Computed values

[PBEsol+DMFT] tetragonal RuCaC (space group P4/nmm, No. 129), at a pressure of 3 GPa: largest lasting moment of a d shell in the paramagnet = 0.053 μB, largest instantaneous moment of a d shell = 1.484 μB, mass enhancement of the quasiparticles = 1.049
[PBEsol+DMFT] monoclinic PtCoSe4 (space group C2/m, No. 12): largest lasting moment of a d shell in the paramagnet = 0.099 μB, largest instantaneous moment of a d shell = 1.350 μB, mass enhancement of the quasiparticles = 1.113
[PBEsol+DMFT] tetragonal Zr2Mn2CSi2 (space group I4/mmm, No. 139): largest lasting moment of a d shell in the paramagnet = 0.830 μB, largest instantaneous moment of a d shell = 2.029 μB, mass enhancement of the quasiparticles = 2.004
[PBEsol+DMFT] BaPd4O8 (space group R-3m), on the lattice of BaNi4O8 (remark: doubtful: a control may not isolate what it is meant to, or may not be quite as described): largest lasting moment of a d shell in the paramagnet = 0.438 μB, largest instantaneous moment of a d shell = 1.149 μB